r2SCAN+rVV10 predicts that CsZnUS3 [Cmcm] has a volume magnetization μ0M of 0.21 T.
r²SCAN gives MnCrMo [Imma] a volume magnetization μ0M of 0.47 T and a spin polarization of the density of states at the Fermi level of -9 %.
r²SCAN gives Co3Ni [Imm2] a volume magnetization μ0M of 1.69 T and a spin polarization of the density of states at the Fermi level of -69 %.
r2SCAN+U predicts that Pu2CsO6 [P-1] has a volume magnetization μ0M of 0.33 T.
r²SCAN gives IrRhCo14 [P4/mmm] a volume magnetization μ0M of 1.82 T and a spin polarization of the density of states at the Fermi level of -57 %.
r²SCAN predicts that Ru2RaXe5F22 [Fmmm] has a volume magnetization μ0M of 0.12 T.
r²SCAN gives La12Si6Bi [Im-3] a volume magnetization μ0M of 0.056 T and a spin polarization of the density of states at the Fermi level of 68 %.
r2SCAN+U+rVV10 predicts that V2RbCsBr8 [R-3] has a volume magnetization μ0M of 0.11 T.
r²SCAN predicts that Co2Te5 [C2/c] has a volume magnetization μ0M of 0.069 T and a spin polarization of the density of states at the Fermi level of 76 %.
r2SCAN+U gives MoAmSr2O6 [P21/c] a volume magnetization μ0M of 0.57 T.
r²SCAN gives Na2PbNpF8 [Pmmm] a volume magnetization μ0M of 0.20 T.
r²SCAN predicts that RhPd3Na4O8 [C2/m] has a volume magnetization μ0M of 0.062 T and a spin polarization of the density of states at the Fermi level of -100 %.
r2SCAN+U gives TlNiS2O8 [C2/m] a volume magnetization μ0M of 0.069 T and a spin polarization of the density of states at the Fermi level of 99 %.
r²SCAN gives InTi6Sb [Pm-3] a volume magnetization μ0M of 0.56 T and a spin polarization of the density of states at the Fermi level of -4 %.
r²SCAN predicts that PtCuLa4Ba2O10 [Cmmm] has a volume magnetization μ0M of 0.042 T.
r²SCAN gives In3La9C2 [P-3m1] a volume magnetization μ0M of 0.035 T and a spin polarization of the density of states at the Fermi level of 7 %.
r²SCAN predicts that GdLi2IO6 [R-3] has a volume magnetization μ0M of 0.69 T.
r²SCAN gives Co6WTi [Cmmm] a volume magnetization μ0M of 0.47 T and a spin polarization of the density of states at the Fermi level of -90 %.
r2SCAN+U predicts that LiCu2BP2O10H2 [C2/c] has a volume magnetization μ0M of 0.13 T.
r2SCAN+U gives MoCs3F8 [I-42m] a volume magnetization μ0M of 0.051 T.
r²SCAN gives MoNpKO6 [P-31c] a volume magnetization μ0M of 0.16 T and a spin polarization of the density of states at the Fermi level of 100 %.
r²SCAN predicts that Pd5Pt [P-6m2] has a volume magnetization μ0M of 0.31 T and a spin polarization of the density of states at the Fermi level of -65 %.
r2SCAN+U gives VNbF6 [P-1] a volume magnetization μ0M of 0.40 T.
r²SCAN predicts that GdNaP4O12 [P21/c] has a volume magnetization μ0M of 0.35 T.